r²SCAN gives BaSc2As2O (#123) a V/N of 22.1 A^3/atom.

r²SCAN predicts that SrAu4Al8Si (#139) has an imaginary part of the interband dielectric function at 0.5 eV of 112, an imaginary part of the interband dielectric function at 0.75 eV of 60, an imaginary part of the interband dielectric function at 1 eV of 28, an imaginary part of the interband dielectric function at 1.25 eV of 15, an imaginary part of the interband dielectric function at 1.5 eV of 8.8 and an imaginary part of the interband dielectric function at 2 eV of 7.4.

r²SCAN gives CaZnO2 (#152) a ΔE_hull of 92 meV per atom, a cohesive energy per atom of 4.64 eV per atom and a density of 4.15 g/cm^3.

r²SCAN+rVV10 shifted to the HSE06 gap gives C9H10O2 (#4) a RI (long-wavelength limit) of 1.71, an electronic part of the relative permittivity (εel) of 2.92, a refractive index at 589 nm of 1.74, a long-wavelength birefringence of 0.177, a double refraction for 589 nm light of 0.200 and an Abbe number (νd) of 29.

r²SCAN predicts that Ti2S3 (titanium sesquisulfide) (#9) has an elastic constant C44 of 63.9 GPa, an elastic constant C55 of 62.4 GPa, an elastic constant C66 of 63.5 GPa, an elastic constant C15 of -0.3 GPa, an elastic constant C25 of -1.0 GPa and an elastic constant C35 of -0.8 GPa.

r²SCAN gives NiRhIn2 (#123) a Vzz at the In nucleus of -1.04 ×10²¹ V/m², an asymmetry parameter of the electric field gradient at In of 0.00, a magnitude of CQ(In) of 19.3 MHz and a maximum indium nuclear quadrupole resonance (NQR) frequency of 3.22 MHz.

r²SCAN gives Sc3Zr3MnBi2 (#189) an electron occupation of the 6s subshell per bismuth atom of 1.6, a band center ε_6s − EF of occupied Bi states of -11.47 eV, an electron occupation of the 6p subshell per bismuth atom of 3.9 and a band center ε_6p − EF of occupied Bi states of -3.11 eV.

r²SCAN gives La3AuGa3Ge2 (#189) a La 5d partial density of states at the Fermi level per eV per La atom of 0.64, a La 4f partial density of states at the Fermi level per eV per La atom of 0.086, an Au 5d partial density of states at the Fermi level per eV per Au atom of 0.21, a Ga 4s partial density of states at the Fermi level per eV per Ga atom of 0.095, a Ga 4p partial density of states at the Fermi level per eV per Ga atom of 0.30 and a Ge 4s partial density of states at the Fermi level per eV per Ge atom of 0.035.

r²SCAN gives Nb5Ru6Ge (#71) a 450 nm reflectance of 59 %, a 550 nm reflectance of 58 %, a 633 nm reflectance of 59 % and a 650 nm reflectance of 59 %.

HSE predicts that Ra3Sc2UO9 (#164) has a calculated smallest direct gap of 3.47 eV, a calculated electronic band gap Eg with SOC included of 3.32 eV and a calculated min. direct gap (incl. SOC) of 3.32 eV.

r²SCAN gives MnPd6Ge (#123) an average QTAIM charge of Mn of 0.97 e, an average QTAIM charge of Pd of -0.24 e and an average QTAIM charge of Ge of 0.49 e.

r²SCAN+rVV10 predicts that ordered Rb0.5Na0.5I (#166) has a ΔE_hull of 18 meV per atom, a cohesive energy per atom of 2.79 eV per atom, a density of 3.75 g/cm^3 and a formation enthalpy with spin-orbit coupling of -1.559 eV per atom.

r²SCAN gives Ti3Rh2 (#123) a formation enthalpy of -0.66 eV per atom.

r²SCAN predicts that CaMg6VO8 (#123) has a mean atomic spin moment of vanadium including its induced spin density of 2.91 Bohr magnetons.

r²SCAN+rVV10 gives C18H10Br2N2O4 (#14) an average QTAIM charge of C of 0.30 e, an average QTAIM charge of H of 0.21 e, an average QTAIM charge of O of -1.19 e, an average QTAIM charge of N of -1.29 e and an average QTAIM charge of Br of -0.04 e.

r²SCAN predicts that hollandite-type KRu4O8 has a formation enthalpy of -1.26 eV per atom.